Computed values

Ba4Ag3AuAs2P2 (space group Imm2) by PET-OMat-S (machine-learned potential) => VRH shear modulus G 28.63 GPa, VRH-averaged elastic modulus E 71.99 GPa, largest normal-mode wavenumber at the simulation cell's Brillouin-zone center 242.2 cm⁻¹, ΔH_mix relative to Ba2Ag2AsP (P-6m2) and Ba2Au2AsP (P-6m2) 0.479 meV atom⁻¹, Voigt-Reuss-Hill Poisson ratio ν_VRH 0.257, polycrystalline longitudinal sound velocity 3.690 km s⁻¹